Formula	Space group	Theory	Highest polar longitudinal frequency [cm-1]
Sr2P2Se6	#14	r2SCAN and r2SCAN+rVV10	479
SnMnZnO4	#91	r2SCAN+U and HSE06	657